r2SCAN+rVV10 run on SrSn4Se8 in R-3m, 119Sn Mössbauer spectrum finished: average Mössbauer isomer shift (IS) referenced to CaSnO3 or SnO2 = 2.07 mm/s
r²SCAN run on orthorhombic Sn2NiCa2 in Pmmn, Mössbauer hyperfine parameters of 119Sn finished: average Mössbauer isomer shift (IS) referenced to CaSnO3 or SnO2 = 1.91 mm/s